First-principles data

| compound | system | functional | remark | harmonic vibrational wavenumber [cm⁻¹] | vibrational wavenumber in the harmonic approximation using a cell with 64 sites and a single k point [cm⁻¹] | harmonic wavenumber with deuterium substituted for the hydrogen atom of the defect [cm⁻¹] | harmonic frequency with one ²⁸Si atom 1.49 Å from the defect's H replaced by ³⁰Si [cm⁻¹] |
|---|---|---|---|---|---|---|---|
| c-silicon | hydrogen interstitial adjacent to a substitutional zinc impurity (Hᵢ–Zn_Si), charge 0, C1 but nearly Cs symmetry, local vibrational mode: the highest of 2, mainly a stretch of Si-H | r2SCAN | a nearby empty level may soften the modes too much; rough, as the stretch pulls hard on its neighbours | 2285 | 2220 | 1634 | 2284 |